Relaxed structures from a DFT study of interstitial O near the interface of amorphous HfO2 on amorphous InGaZn4O7

They can include metastable forms and reference structures, such as a clean host or a free molecule. Learned potentials proposed many of the starting structures, and made any amorphous part.

A periodic cell (Ga11Hf40In11O158Zn44), relaxed in r2SCAN:
264
Lattice="11 0 0 0 11 0 0 0 26.5684" pbc="T T T"
O 4.338 8.573 0.229
O 10.951 7.103 0.549
O 2.931 6.454 0.686
In 1.412 2.489 0.861
O 9.703 9.461 0.851
O 6.729 8.88 0.968
Zn 0.123 10.781 1.009
Zn 7.352 7.049 1.119
O 6.167 5.509 1.316
Zn 5.898 1.727 1.459
O 1.249 4.454 1.494
Zn 2.801 8.331 1.514
O 1.815 9.939 1.505
In 7.967 10.428 1.605
O 5.12 10.934 1.554
Zn 4.421 5.99 1.983
O 10.857 1.514 2.055
Zn 3.278 0.029 2.183
Zn 10.173 7.899 2.179
O 7.769 1.364 2.333
O 2.601 1.838 2.481
O 5.346 3.217 2.519
Zn 5.501 9.086 2.541
Ga 9.276 2.311 2.726
O 8.868 4.076 2.68
Zn 6.897 4.307 2.694
O 8.435 7.219 2.782
O 4.197 7.757 2.915
Zn 1.463 5.146 3.237
O 3.444 5.377 3.623
O 7.021 9.905 3.599
Zn 0.965 1.813 3.732
In 3.719 3.18 3.736
O 0.108 6.485 3.658
O 10.235 9.153 3.91
O 3.968 10.564 4.032
In 9.033 5.669 4.115
Zn 5.777 0.21 4.377
O 9.929 1.857 4.503
O 1.704 3.496 4.459
Zn 8.201 8.653 4.457
O 7.065 4.862 4.61
Ga 3.589 7.002 4.638
O 2.168 8.333 4.588
Zn 10.117 10.925 4.715
Ga 0.381 7.938 4.772
O 5.034 2.045 5.019
O 1.249 0.273 5.104
Ga 2.717 10.008 5.185
Zn 6.367 3.345 5.484
O 8.264 7.166 5.672
O 5.032 7.357 5.732
Zn 1.039 4.672 5.923
O 10.039 4.942 5.864
Zn 9.556 3.044 6.087
Zn 6.517 6.125 6.091
O 8.888 10.376 6.115
O 2.379 6.081 6.258
O 5.999 10.832 6.384
Ga 1.172 1.339 6.645
O 0.08 7.923 6.582
O 7.761 2.408 6.734
Zn 5.358 8.97 6.743
Zn 4.669 1.293 6.759
Ga 7.681 0.489 6.938
O 0.449 2.983 6.933
O 5.345 4.49 6.876
O 3.283 9.471 6.898
In 9.459 6.561 7.329
O 2.848 1.119 7.393
Zn 10.194 9.558 7.38
Zn 3.71 5.296 7.481
Zn 1.988 7.666 7.549
O 0.092 0.295 7.717
O 7.624 5.517 7.975
O 6.346 8.34 8.349
In 6.58 3.647 8.417
O 5.226 2.012 8.496
Ga 2.659 10.457 8.472
Zn 0.639 3.883 8.72
O 10.689 5.571 8.735
O 7.697 0.268 8.752
O 3.487 6.901 8.839
O 9.397 8.383 8.761
O 1.451 9.088 8.844
O 2.603 4.148 8.878
Zn 3.317 2.36 9.203
Ga 0.234 0.93 9.449
Zn 4.632 8.359 9.451
Zn 5.745 0.542 9.621
In 6.734 6.462 9.605
O 4.194 10.253 9.594
O 2.041 0.783 9.83
O 10.671 2.603 9.818
In 7.706 9.344 9.806
O 5.34 4.897 10.02
In 10.945 8.945 10.323
Zn 8.266 1.358 10.429
O 7.367 3.124 10.404
In 3.285 5.516 10.442
O 10.1 10.883 10.393
Ga 10.279 5.922 10.468
O 8.427 6.129 10.88
O 6.05 7.999 10.858
O 4.072 2.106 11.036
O 0.538 7.111 11.086
O 6.901 10.99 11.098
Zn 5.572 3.363 11.359
O 8.936 8.872 11.509
In 3.326 10.993 11.529
Zn 8.408 4.277 11.638
O 10.41 4.561 11.728
Zn 10.763 2.639 11.777
O 1.582 9.803 11.924
O 2.279 4.606 12.066
O 3.71 6.898 12.092
Zn 2.068 7.966 12.183
O 9.077 1.609 12.294
Zn 9.41 10.636 12.252
Zn 2.738 2.68 12.389
Zn 8.297 7.391 12.556
Ga 5.167 7.955 12.576
O 4.708 9.745 12.583
Zn 6.375 10.787 12.947
O 1.015 1.835 12.969
Zn 0.558 5.471 13.068
O 5.14 4.024 13.153
O 6.542 7.033 13.424
O 3.707 0.946 13.456
O 8.174 4.118 13.561
Zn 3.484 5.14 13.593
Zn 1.048 10.878 13.692
O 6.538 1.625 13.779
O 1.391 7.135 13.788
Ga 8.267 2.288 13.864
O 9.553 6.679 13.886
O 10.211 9.984 13.879
Zn 6.474 5.091 13.988
Zn 10.751 8.138 14.339
O 7.162 9.595 14.283
O 2.948 3.221 14.384
O 10.931 4.289 14.634
Zn 4.079 10.274 14.606
Hf 4.801 2.244 14.67
O 4.517 8.225 14.727
O 2.184 9.736 14.885
Hf 1.134 2.71 14.983
O 9.317 1.537 15.177
Hf 9.284 5.277 15.351
O 3.115 5.772 15.412
Hf 2.582 7.73 15.437
Hf 8.741 10.336 15.369
Hf 6.499 7.855 15.539
O 0.986 0.872 15.595
O 7.265 5.908 15.615
O 4.765 0.703 16.02
O 5.107 3.784 16.01
O 8.467 8.363 16.124
O 8.201 3.77 16.222
O 0.648 7.964 16.172
O 7.536 0.471 16.54
O 10.25 10.023 16.623
O 1.842 3.329 16.805
Hf 1.314 10.301 16.871
O 5.368 6.582 17.018
O 5.869 9.114 17.016
Hf 3.394 4.646 17.09
O 9.828 6.053 17.131
Hf 8.735 2.077 17.215
O 2.904 8.8 17.202
Hf 6.599 4.713 17.367
Hf 10.094 8.065 17.471
Hf 5.851 0.08 17.668
O 10.261 3.531 18.024
O 1.942 0.727 18.082
Hf 4.459 7.93 18.211
O 10.153 1.056 18.305
O 7.23 2.849 18.31
O 2.967 6.233 18.282
Hf 0.907 2.333 18.523
O 4.878 4.259 18.478
O 7.679 5.788 18.717
O 0.311 9.439 18.665
O 8.75 8.684 18.933
O 7.504 0.285 19.011
O 4.745 9.885 18.984
O 5.095 1.493 19.215
O 2.311 3.808 19.233
Hf 9.554 5.108 19.162
O 0.325 6.904 19.345
Hf 9.382 10.619 19.567
O 5.661 7.434 19.838
Hf 4.187 3.238 20.078
Hf 1.866 5.693 20.074
Hf 7.211 1.983 20.312
O 8.665 3.623 20.319
Hf 7.668 7.729 20.328
Hf 1.065 8.768 20.374
O 0.62 2.014 20.53
O 2.804 7.612 20.546
O 2.396 10.316 20.532
Hf 4.358 10.979 20.563
O 10.95 4.695 20.716
O 8.987 1.104 20.864
O 8.992 6.416 20.895
O 5.902 3.422 21.089
O 3.618 5.057 21.139
O 10.884 10.356 21.083
O 3.324 1.674 21.179
O 8.353 9.533 21.322
O 6.17 0.518 21.443
Hf 9.975 2.742 21.589
Hf 4.693 7.424 21.661
Hf 1.579 0.702 21.808
O 4.696 9.469 21.926
O 10.926 8.018 22.087
O 6.701 8.002 22.184
O 1.437 6.004 22.275
Hf 10.266 5.908 22.407
O 7.921 2.593 22.604
O 5.696 5.885 22.66
Hf 6.579 10.079 22.775
Hf 6.614 4.084 22.929
Hf 9.825 9.926 22.869
O 10.886 1.218 22.96
O 1.902 3.413 23.034
O 1.702 9.741 22.997
Hf 3.152 4.839 23.139
O 10.371 3.968 23.194
O 3.538 7.224 23.343
O 8.295 5.545 23.365
Hf 1.507 7.739 23.477
O 4.704 3.495 23.65
O 8.257 10.968 23.621
O 2.37 1.053 23.768
O 8.753 8.36 23.847
Hf 7.082 7.075 24.109
O 5.735 0.578 24.216
Hf 0.722 2.553 24.425
O 10.941 6.724 24.47
O 5.936 8.833 24.529
O 10.809 9.643 24.709
Hf 4.097 1.897 24.84
Hf 7.63 1.504 24.863
O 9.607 2.087 24.938
O 7.281 3.649 24.915
Zn 9.195 4.226 24.857
O 2.47 5.678 24.893
Hf 1.841 10.456 24.98
O 5.574 6.099 25.268
O 2.178 8.439 25.276
Hf 3.895 7.165 25.497
Hf 9.831 8.093 25.643
O 3.655 0.029 25.748
O 2.505 2.89 25.683
O 0.031 4.068 25.726
O 8.193 6.94 25.905
O 0.815 0.902 26.024
Hf 5.483 10.103 26.114
O 7.203 0.178 26.338
O 9.052 2.004 26.314
O 5.382 2.485 26.27
Zn 5.996 4.388 26.25
Hf 1.101 5.63 26.431

A periodic cell (Ga11Hf40In11O158Zn44), relaxed in r2SCAN:
264
Lattice="11 0 0 0 11 0 0 0 26.5684" pbc="T T T"
O 4.288 8.656 0.079
O 7.213 1.623 0.158
O 10.957 7.083 0.538
O 2.93 6.463 0.612
In 1.683 2.491 0.809
O 9.738 9.438 0.894
O 6.672 8.897 0.958
Zn 7.321 7.051 1.121
Zn 0.116 10.822 1.057
Zn 5.531 1.883 1.267
O 1.325 4.439 1.427
O 6.154 5.489 1.356
Zn 2.758 8.33 1.425
O 1.824 9.963 1.503
O 5.217 10.991 1.496
In 7.984 10.277 1.767
Zn 4.399 6.02 1.929
O 0.087 1.613 2.018
Zn 3.335 10.987 2.146
Zn 10.194 7.867 2.186
O 2.825 1.857 2.44
Zn 5.434 9.081 2.607
O 5.62 3.03 2.744
O 8.957 4.019 2.663
Zn 7.002 4.314 2.669
Ga 9.555 2.334 2.845
O 8.442 7.173 2.766
O 4.119 7.753 2.838
O 8.542 0.817 2.964
Zn 1.504 5.116 3.19
O 3.512 5.362 3.581
O 0.16 6.49 3.635
Zn 1.167 1.753 3.734
O 6.932 9.778 3.67
In 3.848 3.211 3.774
O 10.203 9.146 3.907
O 4.08 10.453 3.946
In 9.101 5.649 4.123
Zn 5.81 0.221 4.428
O 1.818 3.506 4.421
Zn 9.719 0.033 4.452
Zn 8.207 8.602 4.494
O 10.242 1.964 4.615
O 7.151 4.826 4.605
Ga 3.595 6.982 4.625
O 2.199 8.336 4.598
Ga 0.401 7.981 4.746
O 1.483 0.31 5.082
O 5.045 2.018 5.103
Ga 2.819 9.997 5.16
Zn 6.435 3.305 5.467
O 5.092 7.365 5.642
O 8.299 7.125 5.683
Zn 1.123 4.652 5.897
O 10.124 4.956 5.869
Zn 6.547 6.099 6.058
O 8.873 10.395 6.078
Zn 9.654 3.06 6.157
O 2.46 6.083 6.221
O 6.023 10.829 6.418
Ga 1.206 1.329 6.6
O 0.12 7.929 6.562
O 7.828 2.41 6.735
Zn 5.405 8.944 6.719
Zn 4.686 1.267 6.827
O 5.399 4.499 6.856
O 3.362 9.478 6.888
Ga 7.703 0.498 6.956
O 0.566 3.004 6.959
In 9.514 6.562 7.331
Zn 10.22 9.584 7.293
O 2.867 1.131 7.449
Zn 3.76 5.292 7.485
Zn 2.035 7.68 7.513
O 0.108 0.311 7.684
O 7.683 5.501 7.986
O 6.382 8.327 8.331
In 6.627 3.65 8.411
O 5.271 2.028 8.528
Ga 2.697 10.465 8.469
Zn 0.696 3.892 8.733
O 10.734 5.575 8.738
O 9.431 8.416 8.718
O 7.724 0.276 8.765
O 3.527 6.905 8.817
O 1.498 9.093 8.819
O 2.658 4.163 8.887
Zn 3.329 2.355 9.208
Ga 0.256 0.935 9.42
Zn 4.663 8.37 9.428
In 6.766 6.465 9.587
O 4.223 10.26 9.602
Zn 5.766 0.559 9.662
O 10.698 2.608 9.808
In 7.736 9.35 9.787
O 2.05 0.776 9.852
O 5.377 4.905 10.023
In 10.968 8.957 10.274
Zn 8.3 1.353 10.436
O 7.391 3.117 10.409
In 3.324 5.53 10.441
O 10.124 10.897 10.385
Ga 10.309 5.923 10.466
O 6.077 8.007 10.839
O 8.456 6.131 10.869
O 4.091 2.103 11.041
O 0.558 7.13 11.057
O 6.934 10.986 11.112
Zn 5.59 3.363 11.352
O 8.965 8.873 11.485
In 3.328 10.991 11.532
Zn 8.434 4.275 11.62
O 10.434 4.556 11.72
Zn 10.779 2.626 11.764
O 1.587 9.801 11.921
O 2.302 4.609 12.061
O 3.725 6.913 12.077
Zn 2.069 7.963 12.158
O 9.099 1.601 12.305
Zn 9.435 10.624 12.251
Zn 2.749 2.679 12.381
Zn 8.312 7.398 12.525
Ga 5.184 7.968 12.547
O 4.726 9.754 12.578
O 1.029 1.82 12.962
Zn 6.391 10.792 12.957
Zn 0.582 5.448 13.062
O 5.144 4.024 13.155
O 6.56 7.056 13.403
O 3.717 0.945 13.465
O 8.173 4.11 13.541
Zn 3.483 5.123 13.61
Zn 1.044 10.867 13.682
O 6.538 1.628 13.79
O 1.396 7.121 13.761
Ga 8.27 2.277 13.864
Zn 6.475 5.114 13.943
O 9.55 6.67 13.856
O 10.209 9.974 13.898
Zn 10.746 8.118 14.329
O 7.171 9.612 14.31
O 2.947 3.217 14.375
O 10.927 4.263 14.614
Zn 4.081 10.273 14.598
Hf 4.8 2.251 14.678
O 4.527 8.229 14.721
O 2.18 9.736 14.868
Hf 1.133 2.691 14.971
O 9.307 1.532 15.191
Hf 9.258 5.25 15.29
O 3.102 5.766 15.43
Hf 2.588 7.726 15.395
Hf 8.761 10.317 15.412
Hf 6.518 7.867 15.527
O 0.969 0.863 15.612
O 7.24 5.905 15.585
O 4.764 0.707 16.027
O 5.079 3.784 16.04
O 0.652 7.929 16.143
O 8.473 8.345 16.126
O 8.158 3.762 16.199
O 7.548 0.452 16.59
O 10.265 9.98 16.677
O 1.832 3.313 16.793
Hf 1.319 10.262 16.863
O 5.368 6.585 17.009
O 5.879 9.114 17.035
Hf 3.362 4.659 17.124
O 9.768 6.006 17.062
Hf 8.722 2.094 17.213
O 2.919 8.787 17.155
Hf 6.58 4.736 17.348
Hf 10.138 7.984 17.492
Hf 5.828 0.081 17.677
O 10.228 3.508 18.037
O 1.928 0.683 18.097
Hf 4.463 7.947 18.18
O 10.119 1.026 18.308
O 7.233 2.881 18.325
O 2.949 6.259 18.333
Hf 0.889 2.297 18.49
O 4.871 4.304 18.49
O 7.666 5.86 18.722
O 0.451 9.283 18.65
O 8.778 8.674 18.93
O 4.691 9.909 18.99
O 7.43 0.286 19.066
Hf 9.559 5.121 19.142
O 5.087 1.519 19.227
O 2.282 3.826 19.186
O 0.154 6.685 19.178
Hf 9.298 10.632 19.588
O 5.579 7.41 19.837
Hf 4.154 3.271 20.073
Hf 1.773 5.686 20.062
Hf 7.627 7.658 20.24
Hf 7.172 2.025 20.32
O 8.617 3.65 20.387
O 0.589 2.011 20.485
Hf 1.093 8.9 20.453
Hf 4.363 0.023 20.588
O 10.906 4.665 20.734
O 2.672 7.57 20.671
O 2.399 10.394 20.663
O 8.935 1.158 20.876
O 8.933 6.392 20.918
O 10.821 10.403 21.043
O 5.871 3.476 21.087
O 3.324 1.735 21.171
O 3.471 4.945 21.232
O 8.306 9.534 21.289
O 6.136 0.576 21.517
Hf 9.999 2.781 21.547
Hf 4.649 7.405 21.69
Hf 1.565 0.842 21.887
O 4.751 9.455 21.869
O 10.918 7.973 22.016
O 6.712 7.931 22.132
O 1.342 5.899 22.319
Hf 10.148 5.92 22.46
Hf 6.685 9.979 22.637
O 7.78 2.587 22.728
O 5.626 5.925 22.726
O 1.556 3.073 22.827
Hf 9.907 9.937 22.898
O 10.787 1.133 22.999
Hf 6.433 4.117 22.961
O 1.431 9.741 23.006
Hf 2.763 4.529 23.123
O 10.207 3.969 23.203
O 8.206 5.541 23.43
O 3.533 7.469 23.378
Hf 1.49 7.694 23.437
O 4.515 3.464 23.581
O 8.246 10.936 23.564
O 2.512 0.894 23.742
O 8.802 8.331 23.803
Hf 7.08 7.131 24.133
O 10.9 6.758 24.438
O 5.696 0.752 24.525
Hf 0.341 2.533 24.532
O 6.093 8.993 24.482
Hf 7.688 1.608 24.618
O 2.391 5.72 24.767
O 10.699 9.765 24.819
Hf 3.998 1.901 24.863
Zn 8.993 4.264 24.915
O 7.022 3.676 24.956
Hf 1.782 10.45 24.999
O 9.451 2.172 25.161
O 5.571 6.234 25.321
O 2.033 8.434 25.282
O 2.209 3.037 25.404
Hf 3.831 7.18 25.435
O 10.813 4.222 25.711
Hf 9.845 8.119 25.659
O 3.573 0.095 25.888
O 8.182 7.009 25.927
O 0.797 0.935 26.03
Hf 5.474 10.174 26.117
Zn 5.783 4.476 26.255
O 7.481 0.198 26.422
Hf 1.06 5.611 26.376
O 4.619 2.921 26.479

A periodic cell (Ga11Hf40In11O158Zn44), relaxed in r2SCAN:
264
Lattice="11 0 0 0 11 0 0 0 26.5684" pbc="T T T"
O 4.41 8.613 0.173
O 2.959 6.519 0.564
O 10.953 7.193 0.558
O 7.038 8.754 0.601
In 1.702 2.533 0.782
O 9.719 9.55 0.946
Zn 5.712 1.658 1.142
Zn 7.521 6.714 1.075
Zn 0.163 10.845 1.062
O 1.395 4.491 1.395
O 6.157 5.357 1.401
Zn 2.786 8.346 1.367
O 5.246 10.751 1.516
O 1.838 9.959 1.562
In 7.925 10.488 1.606
Zn 4.421 6.064 1.861
O 0.135 1.645 2.021
Zn 3.364 10.991 2.1
Zn 10.227 7.975 2.203
O 2.873 1.854 2.382
O 8.986 4.021 2.646
O 5.762 2.725 2.696
Zn 7.003 4.159 2.706
O 8.489 7.14 2.718
Ga 9.623 2.357 2.876
O 4.118 7.726 2.86
Zn 5.288 9.16 2.853
O 8.546 0.879 2.972
Zn 1.576 5.111 3.176
O 3.614 5.314 3.542
O 6.983 9.789 3.51
O 0.217 6.471 3.65
Zn 1.235 1.747 3.722
In 3.945 3.179 3.678
O 10.236 9.131 3.917
O 4.138 10.505 3.98
In 9.139 5.635 4.102
Zn 9.722 0.026 4.426
Zn 5.901 0.346 4.361
O 1.888 3.496 4.384
Zn 8.214 8.567 4.369
O 10.293 1.953 4.63
O 7.167 4.811 4.584
Ga 3.627 6.938 4.633
O 2.246 8.34 4.623
Ga 0.449 7.965 4.748
O 1.531 0.314 5.074
O 5.068 2.079 5.118
Ga 2.86 10.001 5.173
Zn 6.467 3.335 5.536
O 8.331 7.134 5.629
O 5.144 7.396 5.602
Zn 1.162 4.635 5.851
O 10.152 4.954 5.857
Zn 6.581 6.119 6.039
O 8.902 10.419 6.069
Zn 9.691 3.06 6.167
O 2.511 6.072 6.18
O 6.072 10.858 6.34
Ga 1.234 1.335 6.587
O 0.156 7.926 6.564
Zn 5.444 8.972 6.7
Zn 4.712 1.259 6.813
O 7.867 2.429 6.752
O 0.611 3.017 6.947
O 5.439 4.54 6.877
O 3.41 9.491 6.898
Ga 7.735 0.514 6.953
In 9.536 6.574 7.31
Zn 10.242 9.593 7.276
O 2.894 1.136 7.444
Zn 3.777 5.289 7.491
Zn 2.06 7.691 7.509
O 0.126 0.327 7.671
O 7.711 5.526 7.977
O 6.393 8.351 8.318
In 6.646 3.671 8.436
O 5.292 2.039 8.512
Ga 2.716 10.479 8.471
Zn 0.714 3.906 8.722
O 10.747 5.583 8.727
O 9.442 8.431 8.7
O 7.723 0.286 8.759
O 3.532 6.913 8.801
O 1.511 9.112 8.807
O 2.679 4.175 8.883
Zn 3.348 2.364 9.199
Ga 0.266 0.948 9.41
Zn 4.672 8.38 9.415
In 6.785 6.487 9.576
O 4.235 10.271 9.607
Zn 5.768 0.583 9.676
O 2.06 0.789 9.847
O 10.713 2.623 9.797
In 7.747 9.366 9.78
O 5.395 4.924 10.025
In 10.976 8.972 10.262
Zn 8.308 1.359 10.439
O 7.4 3.126 10.418
In 3.334 5.542 10.442
O 10.128 10.914 10.374
Ga 10.32 5.932 10.456
O 6.086 8.022 10.827
O 8.467 6.143 10.862
O 4.104 2.112 11.032
O 0.567 7.143 11.037
O 6.942 10.996 11.114
Zn 5.594 3.377 11.362
O 8.975 8.884 11.476
In 3.328 10.995 11.53
Zn 8.443 4.294 11.626
O 10.442 4.567 11.715
Zn 10.782 2.635 11.756
O 1.581 9.812 11.915
O 2.313 4.612 12.062
O 3.723 6.94 12.05
Zn 2.061 7.971 12.158
O 9.104 1.608 12.307
Zn 9.447 10.632 12.251
Zn 2.749 2.676 12.383
Zn 8.316 7.412 12.521
Ga 5.187 7.976 12.538
O 4.731 9.763 12.58
O 1.023 1.828 12.96
Zn 6.397 10.799 12.96
Zn 0.575 5.448 13.073
O 5.136 4.03 13.162
O 6.562 7.065 13.393
O 3.709 0.955 13.452
O 8.165 4.117 13.539
Zn 3.469 5.109 13.627
Zn 1.039 10.871 13.686
O 6.535 1.636 13.792
O 1.388 7.121 13.755
Ga 8.269 2.284 13.865
Zn 6.471 5.128 13.935
O 9.54 6.676 13.86
O 10.2 9.976 13.904
Zn 10.74 8.12 14.338
O 7.165 9.616 14.317
O 2.931 3.212 14.388
O 10.912 4.266 14.618
Zn 4.07 10.272 14.589
Hf 4.791 2.254 14.68
O 4.521 8.223 14.716
O 2.173 9.73 14.861
Hf 1.114 2.687 14.979
O 9.305 1.541 15.196
Hf 9.243 5.259 15.299
O 3.082 5.761 15.433
Hf 2.578 7.725 15.396
Hf 8.756 10.316 15.424
Hf 6.503 7.875 15.534
O 0.969 0.852 15.605
O 7.22 5.913 15.585
O 4.748 0.698 16.013
O 5.051 3.776 16.048
O 0.639 7.922 16.146
O 8.462 8.351 16.141
O 8.139 3.768 16.197
O 7.537 0.455 16.592
O 10.263 9.98 16.691
O 1.793 3.312 16.808
Hf 1.313 10.26 16.873
O 5.342 6.588 17.013
O 5.867 9.11 17.048
Hf 3.33 4.653 17.13
O 9.749 6.01 17.069
O 2.91 8.785 17.146
Hf 8.703 2.102 17.212
Hf 6.554 4.743 17.348
Hf 10.13 7.982 17.508
Hf 5.805 0.079 17.672
O 1.888 0.694 18.11
O 10.191 3.512 18.066
Hf 4.434 7.936 18.196
O 10.084 1.026 18.319
O 7.209 2.878 18.323
O 2.919 6.253 18.33
Hf 0.85 2.307 18.52
O 4.841 4.311 18.498
O 7.635 5.842 18.713
O 0.471 9.257 18.657
O 8.776 8.681 18.956
O 4.633 9.924 18.964
O 7.385 0.279 19.07
O 5.053 1.539 19.221
O 2.242 3.834 19.209
Hf 9.509 5.126 19.168
O 0.115 6.663 19.195
Hf 9.25 10.645 19.604
O 5.563 7.421 19.852
Hf 4.127 3.296 20.093
Hf 1.737 5.695 20.079
Hf 7.129 2.033 20.305
Hf 7.599 7.708 20.287
O 8.559 3.66 20.419
O 0.515 2.032 20.513
Hf 1.067 8.903 20.479
Hf 4.296 0.042 20.554
O 2.64 7.571 20.628
O 2.338 10.42 20.664
O 10.834 4.671 20.794
O 8.884 1.171 20.881
O 8.89 6.412 20.923
O 3.263 1.76 21.148
O 5.849 3.481 21.117
O 10.761 10.397 21.056
O 3.441 4.959 21.252
O 8.239 9.556 21.316
O 6.081 0.576 21.486
Hf 9.924 2.793 21.603
Hf 4.625 7.395 21.71
O 4.689 9.46 21.807
Hf 1.505 0.864 21.893
O 10.862 7.961 22.039
O 6.668 7.948 22.172
O 1.29 5.897 22.347
Hf 10.089 5.914 22.482
Hf 6.535 10.033 22.671
O 7.776 2.545 22.753
O 5.567 5.923 22.798
O 1.516 3.075 22.87
Hf 9.865 9.878 22.898
O 10.745 1.136 23.045
Hf 6.455 4.11 22.988
O 1.356 9.732 22.994
Hf 2.74 4.539 23.151
O 10.131 3.975 23.291
O 3.414 7.426 23.302
O 8.095 5.517 23.36
Hf 1.407 7.681 23.488
O 4.513 3.454 23.59
O 8.207 10.855 23.634
O 2.566 0.827 23.679
O 8.776 8.221 23.79
Hf 7.041 7.117 24.164
O 5.704 0.58 24.316
O 5.596 8.773 24.366
O 10.873 6.736 24.506
Hf 7.724 1.568 24.641
Hf 0.267 2.575 24.58
Hf 4.011 1.841 24.781
O 2.414 5.737 24.789
O 10.697 9.656 24.824
O 7.054 3.587 25.007
Hf 1.779 10.448 24.96
Zn 8.947 4.567 25.134
O 9.436 2.078 25.311
Hf 3.924 7.277 25.349
O 2.117 8.474 25.283
O 2.257 2.965 25.367
O 5.598 6.175 25.404
Hf 9.695 8.151 25.729
O 3.629 0.036 25.844
O 10.847 4.222 25.783
O 7.657 8.911 25.829
O 8.367 6.431 25.882
O 0.828 0.917 26.025
Hf 5.519 10.129 26.003
Zn 5.764 4.395 26.262
O 4.755 2.727 26.432
Hf 1.067 5.713 26.373
O 7.104 0.63 26.544
